Calculated properties

## BeTiB (11-20) surface (space group P-6m2), 6.6 Å thick film
LDA results
near-Fermi-level density of states (DOS, window half-width ≈ 0.2 eV): 0.784 states/eV per atom

## Ti2PtZn (space group P4mm), (110) surface, 4.6 Å film
PBE results
workfunction: 4.3 eV

## ZrTi4N5 (001) surface (space group Immm), 7.6 Å thick film
PBEsol results
workfunction: 3.0 eV

## magnesite (MgCO3) (space group R-3c), point defect H_O, site fraction 1/18
PBEsol results
unit-cell parameter a: 4.624 angstrom
c-axis lattice parameter: 15.07 angstrom
average distance from the dopant site to its nearest neighbor: 1.112 angstrom
per-atom volume change ΔV/V0: 0.530 %

## zinc-blende InP (space group F-43m)
HSE06@PBE results
theoretical band gap Eg: 1.3 eV
experiment: band gap = 1.35 eV (300 K)

## Ti2WNiSi4 (space group Pm)
PBEsol results
volume per atom: 14 Å³/atom

## L10 NiCu (space group P4/mmm), Pt substituting for Cu, 1 in 16
LAK results
remark: doubtful
near-Fermi-level density of states (DOS, window half-width ≈ 0.4 eV): 0.780 states/eV per atom
spin polarization near EF: -61.52 %

## HfZrC2 (space group R-3m), neutral point defect Hf_Zr, 28-atom supercell, elemental reference states
PBE results
formation enthalpy: -0.2 eV

## HfZrTi4N6 (space group C2/m)
PBEsol results
near-Fermi-level density of states (DOS, window half-width ≈ 0.4 eV): 0.399 states/eV per atom

## Pt5Cu3Al2 (space group C2/m), point defect Zn_Pt (next to 2 Al, 4 Cu and 6 Pt), with 20% zinc
PBEsol results
unit-cell parameter a: 4.837 angstrom
b: 13.62 angstrom
c-axis lattice parameter: 4.526 angstrom
mean dopant–neighbour distance over the 12 closest atoms: 2.676 angstrom
per-atom volume change ΔV/V0: -0.846 %

## TiNbRu2 (110) surface (space group P4/mmm), 4.3 Å thick film
PBE results
workfunction: 4.3 eV

## SrFCl (space group P63/mmc)
PBEsol results
unit-cell parameter a: 4.119 angstrom
c-axis lattice parameter: 8.237 angstrom
ρ_calc: 3.898 g cm⁻³
mean nearest-neighbour (NN) spacing: 2.634 angstrom
separation of the closest pair of atoms: 2.378 angstrom

## Hf4CN3 (space group Cmmm)
PBE results
theoretical band gap Eg: 0.0 eV

## Pd3B (space group Pnma)
PBEsol results
theoretical band gap Eg: 0.0 eV
experiment: band gap = 0 eV (metallic, no gap)

## ZrTa2C3 (space group P-3m1), (10-10) surface, 11.0 Å film
r²SCAN results
mean nearest-neighbour (NN) spacing: 2.114 angstrom
separation of the film's two opposite outermost atomic planes: 9.845 angstrom
separation of the closest pair of atoms: 1.976 angstrom

## Co2PBr (space group P-6m2), (11-20) surface, 9.6 Å film
LDA results
remark: doubtful: it includes the strain energy of another functional's geometry
surface energy γ: 0.9 J m-2

## ZnInAlO4 (space group R3m), (11-20) surface, 4.9 Å film
r²SCAN results
conduction band minimum below the vacuum level: 4.1 eV

## VSe2, atomically thin sheet, in-plane strain εxx = εyy = +1.6%
LDA results
near-Fermi-level density of states (DOS, window half-width ≈ 0.4 eV): 0.629 states/eV per atom
spin polarization near EF: 0.69 %
highest spin magnetic moment among all atomic sites: 0.504 μB

## wurtzite ZnS (space group P63mc), (11-20) surface, 7.6 Å film
PBE+D4 results
conduction band minimum below the vacuum level: 3.4 eV
experiment: ZnS (cubic, F-43m): electron affinity = 3.9 eV (298 K)

## InSbSe3 (space group R3m), sheet, 1 layer
LDA results
remark: doubtful
IP: 5.9 eV

## Na6SbBi (space group P-6m2)
HSE06 results
theoretical minimum direct band gap: 0.574 eV

## zinc-blende GaAs, neutral point defect Li_i, Ga-rich environment, 32 atoms per supercell
PBEsol results
remark: doubtful: it includes the strain energy of another functional's geometry
formation enthalpy: -0.1 eV

## beta-tin Si (space group I41/amd), (001) surface, 4.0 Å film
BLYP results
near-Fermi-level density of states (DOS, window half-width ≈ 0.4 eV): 0.453 states/eV per atom

## Sc3BiO4Se2 (space group Amm2)
r²SCAN results
conduction-band effective mass: 0.78 mₑ

## Hf2ZrS6 (space group P-3m1)
PBE+D3(BJ) results
unit-cell parameter a: 3.615 angstrom
c-axis lattice parameter: 17.22 angstrom

## Pd2Si (space group Fm-3m), point defect Au_Pd, site fraction 1/16
PBEsol results
substitution energy: 1.1 eV

## CaHfCu7Hg3 (space group Pm), point defect Ag_Cu (site 1 of 7), with 7.14% silver
PBE results
near-Fermi-level density of states (DOS, window half-width ≈ 0.4 eV): 0.459 states/eV per atom

## hcp Cu (space group P63/mmc), (10-11) surface, 3.9 Å film
PBEsol+D3(BJ) results
remark: doubtful: it includes the strain energy of another functional's geometry
surface energy γ: 2.5 J m-2
experiment: Cu (Fm-3m): mean surface energy = 1.725 J/m² (crystal-vapor)

## WMoTe4 (space group P-6m2), neutral Te vacancy (next to 3 Mo), 24-atom cell
HSE06@PBE results
theoretical largest gap near EF: 0.629 eV
theoretical energy gap between occupied and unoccupied states: 0.629 eV

## Ga3AlSb2As2 (space group Pmm2), point defect Ge_As (next to 1 Al and 3 Ga), with 25% germanium
r²SCAN results
unit-cell parameter a: 4.171 angstrom
b: 8.354 angstrom
c-axis lattice parameter: 11.88 angstrom
mean dopant–neighbour distance over the 4 closest atoms: 2.473 angstrom
per-atom volume change ΔV/V0: 0.177 %

## Cu3TaSe2S2 (space group Cmm2)
PBE results
energy relative to the composition-weighted average of Cu3TaS4 and Cu3TaSe4 in their P-43m forms: -3.064 meV atom⁻¹

## LaSb2 (110) surface (space group Cmce), 4.4 Å thick film
WC results
workfunction: 4.1 eV